In experiments on Mn4Si7 (P-4c2), the formation enthalpy is -308.5 kJ/mol (298 K). According to PBEsol, higher manganese silicide Mn4Si7 has a ΔHf of -0.53 eV atom⁻¹.
According to HSE06, P3 Sr1 in C2/m has a ΔHf of -0.73 eV atom⁻¹.
According to r2SCAN, B53 Y27 Zn1 in P-6m2 has a ΔHf of -0.61 eV atom⁻¹.
At the r2SCAN level, N2 Nb1 Y1 in P63/mmc shows a ΔHf of -1.65 eV atom⁻¹.
At the PBE0 level, CuF in Fm-3m (no spin) shows a ΔHf of -1.02 eV atom⁻¹.
According to r2SCANh, In4 S2 Se3 in C2/m has a ΔHf of -0.64 eV atom⁻¹.
When Al2O3 (phase not stated) is measured, the formation enthalpy is -1669.8 kJ/mol (298 K). At the r2SCAN+rVV10 level, theta-Al2O3 in C2/m shows a ΔHf of -3.34 eV atom⁻¹.
According to HSEsol, As1 Cu4 O32 W8 Y3 in C2 has a ΔHf of -2.17 eV atom⁻¹.